Calculated properties

- Cu2Mn2N (#123): WC D(E) averaged from about 0.2 eV below to about 0.2 eV above EF 0.665 states/eV per atom, spin polarisation of the electronic states near the Fermi level -12.27 %, maximum local spin moment 3.521 μB, spin-orbit-induced magnetic anisotropy energy (positive for an easy axis) 0.069 meV/atom, uniaxial magnetocrystalline anisotropy constant Ku (positive for easy axis) 0.981 MJ/m³, orbital part of the moment on the most strongly magnetic element 0.022 μB
- B2 RuTi, under +6.75% shear between [110] and [001]: PBEsol D(E) averaged from about 0.2 eV below to about 0.2 eV above EF 0.257 states/eV per atom, mean magnitude of the group velocity on the Fermi surface 7.223 10⁵ m/s, strain energy Es 18.55 meV/atom, shearing stress (τ) 6.312 GPa
- Ni3AgCu2Sb2 (R3m): r2SCAN D(E) averaged from about 0.2 eV below to about 0.2 eV above EF 0.505 states/eV per atom
- P4ScZr (#191): LAK D(E) averaged from about 0.2 eV below to about 0.2 eV above EF 0.464 states/eV per atom